Computed values

Crystal & Symmetry & Theory & Result \\
\hline
C$_{16}$H$_{14}$CdN$_{2}$O$_{6}$ & C2/c, #15 & r2SCAN+rVV10 & n(N 2p) per atom summed over filled states 3.6; mean energy of the filled nitrogen 2p states measured from the valence band edge -4.19 eV; n(H 1s) per atom summed over filled states 0.6; mean energy of the filled hydrogen 1s states measured from the valence band edge -5.99 eV; n(Cd 4d) per atom summed over filled states 10; mean energy of the filled cadmium 4d states measured from the valence band edge -6.17 eV \\
BaLaAlO$_{4}$ & P2$_{1}$2$_{1}$2$_{1}$, #19 & DFT-r2SCAN & n(Ba 5p) per atom summed over filled states 5.9; mean energy of the filled barium 5p states measured from the valence band edge -10.52 eV; n(La 5d) per atom summed over filled states 1.2; mean energy of the filled lanthanum 5d states measured from the valence band edge -2.09 eV; n(La 4f) per atom summed over filled states 0.2; mean energy of the filled lanthanum 4f states measured from the valence band edge -1.21 eV \\
Ni$_{2}$NbSn & Fm$\bar{3}$m, #225 & DFT-r2SCAN & n(Sn 5p) per atom summed over filled states 3.1; normalized first moment of the occupied Sn 5p projected density of states about E$_{F}$ -4.58 eV \\
La2MgNi2Al3 & Cm & DFT-r2SCAN & n(Al 3p) per atom summed over filled states 2.3; normalized first moment of the occupied Al 3p projected density of states about E$_{F}$ -2.53 eV \\